DFT results

Calculations on Ca on Hf's site next to N on O's site in monoclinic HfO2 (P21/c) (charge 0, spin 1/2, on the O site with 3 Hf at a mean 2.08 Å, about C1 symmetry, nucleus: Ca with 6 O at 2.18 to 2.38 Å and 1 N at 2.43 Å, part of the defect, 2.43 Å from the atom with the most spin) with DD-PBE0 on HSE06 geometries yield a ⁴³Ca quadrupolar coupling constant C$_Q$ of -3.89 MHz and an atomic spin population (Voronoi partitioning) of 0.026 electrons.
With r2SCAN on HSE06 geometries, we obtain for the Ca$_\text{Al}$-V$_\text{N}$ complex in wurtzite AlN (P6$_3$mc) (charge -1, spin 1/2, about C1 symmetry, nucleus: Ca with 4 N at 2.20 to 2.95 Å, part of the defect, 2.94 Å from the atom with the most spin) a ⁴³Ca quadrupolar coupling constant C$_Q$ of 1.47 MHz and an atomic spin population (Voronoi partitioning) of 0.140 electrons.